NH₂/NH-terminated β-Si₃N₄(0001) (6.0 and 6.0 nm⁻², respectively), reaction N-H* + AlH3(NEtMe2) → N-AlH2(NEtMe2)* + H2 (first ligand exchange), computational cell spanning 1.50 nm^2 / r2SCAN+rVV10 / highest occupied level of the slab (before the step, relative to vacuum) -4.24 eV / lowest unoccupied level of the slab (before the step, relative to vacuum) -0.54 eV / change in the cell's outward dipole (at the transition state, from the surface before the step) 0.19 e Å
amorphous indium zinc oxide with an atomic In:Zn ratio of 1:5, Zn atom (bonded to 4 O; 2.32 Å from the defect) at an O vacancy (charge +2; the missing O was bonded to 1 In and 2 Zn; nearest metals In at 2.1 Å, Zn at 2.3 Å, Zn at 2.4 Å, Zn at 3.1 Å and Zn at 3.1 Å) / HSE06 on r2SCAN geometries (remark: such values missed their lab check; a learned potential made the glass; the sign means little, as η is near 1) / quadrupole coupling C_Q of ⁶⁷Zn 32.2 MHz
GaN in P63mc, ordered alloy with Sc on 1 of 6 Ga sites, wurtzite structure, neutral Ga5ScN6 cell of symmetry P31m, in shear on (10-10) along [-12-10], other stresses relaxed / RPBE (remark: not checked against measurements; earlier instabilities weren't tested) / ideal shear strength (first peak of the true stress) 13.7 GPa / engineering shear strain at the peak stress 28 % / change in the ideal shear strength from the pure host's -26.3 %
bare Ru(0001), one impact of a neutral 50 eV Ar atom, incident along the normal, on a line that passes 0.77 Å from Ru at the top and 1.30 Å from Ru 2.0 Å below the top, slab at 0 K / r2SCAN+rVV10 on r2SCAN geometries (remark: not checked against measurements; one trajectory, not a mean) / lasting energy change (of the relaxed slab and whatever left it, at rest, over the untouched slab and the free projectile) 3.98 eV
MgO in Fm-3m, Re on Mg's site, charge +2, spin 3/2, about Oh symmetry, nucleus: Re with 6 O at 2.04 Å, part of the defect and with the most spin / r2SCAN on HSE06 geometries / net spin on the atom (in its Voronoi cell) 2.194 electrons
a single Hf adatom on Rh(110) / RPBE (remark: the same calculation in r2SCAN+rVV10 missed its lab check on metal adatoms; the adatom is metastable, as it's lower once it enters or rearranges the surface) / adsorption energy from the free atom (negative if bound) -7.438 eV
amorphous indium gallium oxide with an atomic In:Ga ratio of 1:1, O atom (bonded to 4 In at 2.07 to 2.25 Å), no defects, quench #8 / r²SCAN (remark: such values missed their lab check; a learned potential made the glass; the sign means little, as η is near 1) / quadrupole coupling C_Q of ¹⁷O 2.61 MHz / field-gradient asymmetry η 0.99
amorphous In-Ga-Zn-O (In:Ga:Zn = 2:3:1), Ga atom (bonded to 5 O at 1.86 to 2.12 Å), no defects, quench #8 / HSE06 on r2SCAN geometries (remark: such values missed their lab check; a learned potential made the glass) / quadrupole coupling C_Q of ⁷¹Ga 22.9 MHz